The (100) surface of LaIr2SnSb in P4/nmm (8.8 Å film) was studied in r²SCAN, where its surface formation energy equals 1.04 J/m².
ordered Cd₀.₂Zn₀.₈Se₀.₂Te₀.₈(112̄0) surface in R3m (film thickness 6.4 Å) was studied in r²SCAN, where its surface formation energy equals 0.30 J/m².
AuInSb₂(112̄0) surface in P3m1 (film thickness 6.4 Å) was studied in SevenNet-l3i5 (machine-learned potential), where its surface formation energy equals 0.18 J/m².
Within r²SCAN, ZnNiRhTa(100) surface in I4̄m2 (film thickness 7.7 Å) is found to have a surface formation energy of 2.40 J/m².
Zn₆Ti(0001) surface in R3̄m (film thickness 20.7 Å) was studied in r2SCAN+rVV10, where its surface formation energy equals 1.39 J/m².
Ni₃Sr₂(100) surface in Immm (film thickness 4.2 Å) was studied in PBEsol, where its surface formation energy equals 0.97 J/m².
RhMg₂Sr(001) surface in Cmcm (film thickness 12.0 Å) was studied in r²SCAN, where its surface formation energy equals 0.76 J/m².
Within HSE06, the (10-11) surface of V7Co6 in R-3m (11.9 Å film) (remark: doubtful: it includes the strain energy of another functional's geometry) is found to have a surface formation energy of 3.28 J/m².
Within r²SCAN, the (100) surface of Hg5SeTe4 in I-4 (15.3 Å film) is found to have a surface formation energy of 0.22 J/m².
W₆V₅Ti(001) surface in Immm (film thickness 13.0 Å) was studied in r²SCAN, where its surface formation energy equals 3.10 J/m².
Within PBEsol, TiY₅N₆(010) surface in C2/m (film thickness 5.0 Å) is found to have a surface formation energy of 2.39 J/m².
CuCo₂Ti₂(100) surface in P4/mbm (film thickness 10.0 Å) was studied in r2SCAN+rVV10 (remark: doubtful: it includes the strain energy of another functional's geometry), where its surface formation energy equals 2.64 J/m².
AuPd₂Ba(101̄0) surface in R3̄m (film thickness 5.3 Å) was studied in r2SCAN+SOC, where its surface formation energy equals 1.02 J/m².
Within PET-OMat-S (machine-learned potential), PtSe(101) surface in P4₂/m (film thickness 9.6 Å) is found to have a surface formation energy of 0.74 J/m².
Within HSE06, the (100) surface of CaMgGa2Al in I-4m2 (6.4 Å film) (remark: doubtful: it includes the strain energy of another functional's geometry) is found to have a surface formation energy of 1.06 J/m².
The (010) surface of Ti2ZnGe3 in Amm2 (5.5 Å film) was studied in SG4 (remark: doubtful: it includes the strain energy of another functional's geometry), where its surface formation energy equals 2.10 J/m².
Within PBEsol, the (010) surface of InGa3AlP5 in Cm (7.8 Å film) is found to have a surface formation energy of 0.84 J/m².
Within AM05, the (11-20) surface of LiLuSTe in P3m1 (10.2 Å film) (remark: doubtful: it includes the strain energy of another functional's geometry) is found to have a surface formation energy of 0.60 J/m².
Within PET-MAD-S 1.6 (machine-learned potential), the (101) surface of Zr5Mo in P4/mmm (12.7 Å film) (remark: doubtful: the cells may differ in a second way, such as a distortion that only some of them made, so their differences needn't come from the stated change) is found to have a surface formation energy of 2.02 J/m².
Within PET-OMat-S (machine-learned potential), Cu₂NiCo₂(101̄1) surface in R3̄m (film thickness 4.3 Å) is found to have a surface formation energy of 2.07 J/m².
The (10-10) surface of MgCuP in P-62m (5.4 Å film) was studied in HSE06 (remark: doubtful: it includes the strain energy of another functional's geometry), where its surface formation energy equals 1.18 J/m².
Zn₂Cu₄Y₃(110) surface in C2/m (film thickness 7.8 Å) was studied in HSE06 (remark: doubtful: it includes the strain energy of another functional's geometry), where its surface formation energy equals 1.20 J/m².
AcNaTe₂(112̄0) surface in R3̄m (film thickness 9.4 Å) was studied in PET-MAD-S 1.6 (machine-learned potential), where its surface formation energy equals 0.59 J/m².
Ag₂Au₃Ba₃(010) surface in Cmcm (film thickness 11.6 Å) was studied in PBEsol, where its surface formation energy equals 0.48 J/m².